monoclinic HfO₂ (No. 14), Os_Hf center, charge 0, spin 1, about C1 symmetry, nucleus: O with 1 Os at 1.98 Å and 2 Hf at 2.07 to 2.09 Å, 1.98 Å from the atom with the most spin; PBEsol on HSE06 geometries; Fermi contact hyperfine coupling a_iso of ¹⁷O: -2.05 MHz; ¹⁷O anisotropic HFCC A_aniso (A∥ = A_iso + 2A_aniso): -4.15 MHz; CQ(¹⁷O): -3.95 MHz; spin density integrated over the atom's Voronoi cell: 0.057 electrons
InGaZnO₄ in the amorphous phase, Ga atom (bonded to 5 O; 3.97 Å from the defect) at an O vacancy (charge +2; the missing O was bonded to 2 Ga and 1 Zn; nearest metals Zn at 2.1 Å, Ga at 2.4 Å, Zn at 2.9 Å, Ga at 2.9 Å and In at 3.1 Å); LAK on r2SCAN geometries (remark: such values missed their lab check; a learned potential made the glass); ⁷¹Ga C_Q: -23.0 MHz
gallium zinc oxide (amorphous, 1 Ga per 2 Zn), O atom (of those within 4 Å) whose 1s level changes most at an O vacancy (charge 0); r2SCAN with half a core hole (remark: such values missed their lab check; a learned potential made the glass; some sites include a lasting rearrangement of the glass); O K-edge absorption centroid shift relative to the same atom without the defect, averaged over the 5 sites coordinated by 1 Ga and 3 Zn: -0.14 eV; shift of the O K-edge absorption centroid relative to the same atom without the defect, mean over the 8 sites bonded to 4 Zn: -0.08 eV
a bilayer of MoSiGeN4 (N-Si-N-Mo-N-Ge-N from the bottom) on WSi2N4 in AbBcBbA AcCbCcA stacking, sites lettered from the bottom, anions in capitals, strained to a common lattice; optB86b-vdW (remark: not checked against measurements); E_rel (reference: AbBcBbA BaAcAaB stacking): 80.50 meV per unit cell; interlayer distance between facing atomic planes: 3.463 Å; dipole potential step (upper vacuum relative to lower vacuum): -566.4 mV